- Pd2Si in P-62m, free-standing 0.32 nm thick (11-20) film, 5 atomic layers, unlike faces with the top one Pd-terminated and cut 0.44 Å above the next Pd layer, 300 K, current along [1-100]: r2SCAN (remark: not checked against measurements) ballistic conductance per width (Fermi level shifted by -0.1 eV) 1.22 G₀/nm, ballistic conductance per width (Fermi level shifted by +0.1 eV) 1.97 G₀/nm, ballistic conductance per width (Fermi level shifted by +0.2 eV) 2.35 G₀/nm